DFT results

| Formula | Theory | Remark | Transition-state Ti–N bond length for the bond being broken [Å] | Absolute value of the transition-state imaginary frequency, frozen slab [cm-1] | Bader charge on the adsorbate in the transition state (net) [e] | ZPE correction to the forward barrier [eV] |
|---|---|---|---|---|---|---|
| reaction Ti(CH3)(NH3)Cp2* → Ti(CH3)Cp2* + NH3* on N/Ti-terminated TiN(100) | rev-vdW-DF2 | - | 2.54 | 350 | -0.02 | -0.06 |
| reaction Ti(CH3NCH2)(N(CH3)2)Cl2* → Ti(N(CH3)2)Cl2* + CH3NCH2* on Si/Ti-terminated Ti5Si3(0001) | rev-vdW-DF2 | the program warned about an electronic state | 2.65 | 101 | -1.13 | -0.02 |